DFT results

Compound; Theory; Remark; Result
Ni3P (100) on Li3TaO4 (001); r2SCAN+rVV10; this method failed a lab check: work of separation; work of interfacial separation 1.30 J/m^2
TiTe2 (0001) on Ga2AsP (100) [zincblende (110)]; r2SCAN+rVV10; this method failed a lab check: work of separation; work of interfacial separation 0.25 J/m^2
Zr (0001) on hexagonal Si3N4 (10-10); r2SCAN+rVV10; this method failed a lab check: work of separation; work of interfacial separation 3.55 J/m^2
CrN (100) on KMgH3 (110); r2SCAN+rVV10; -; "work of interfacial separation 0.95 J/m^2; minimum atom–atom distance between film and substrate 1.70 angstrom; interface dipole Δ 0.55 eV"
In(101) on NbB(111) (CrB structure); r2SCAN+rVV10; -; "work of separation (WoS) 2.30 J/m^2; work of adhesion (capped at twice the metal surface energy) 1.03 J/m^2; θc 0 degrees; interfacial distance 2.12 angstrom"
BP (110) on ZrOS (110); r2SCAN+rVV10; -; "work of interfacial separation 1.22 J/m^2; minimum atom–atom distance between film and substrate 1.54 angstrom; interface dipole Δ 1.17 eV"
Pnnm Pd2B(110) on C2/m HgCdO2(100); r2SCAN+rVV10; this method failed a lab check: work of separation; work of interfacial separation 1.84 J/m^2
bilayer of TaFe2Te2; r2SCAN+rVV10; this method failed a lab check: work of separation; interlayer separation energy 0.37 J/m^2
SrCu2O2 (100) on Rb2Se (111); r2SCAN+rVV10; -; "work of interfacial separation 0.70 J/m^2; minimum atom–atom distance between film and substrate 2.22 angstrom; interface dipole Δ 1.70 eV"
ZrTe2 (0001) on PdCoO2 (01-12); r2SCAN+rVV10; -; "work of interfacial separation 0.53 J/m^2; minimum atom–atom distance between film and substrate 2.72 angstrom; contact potential -0.07 eV"
NbO2 (100) on hexagonal MoTe2 (0001); r2SCAN+rVV10; -; "work of interfacial separation 0.35 J/m^2; minimum atom–atom distance between film and substrate 3.24 angstrom; interface dipole Δ -0.50 eV"
Pm-3m NdZn(100) on I4mm Pb2ZrTiO6(110) [perovskite (100)]; r2SCAN+rVV10; this method failed a lab check: work of separation; work of interfacial separation 2.30 J/m^2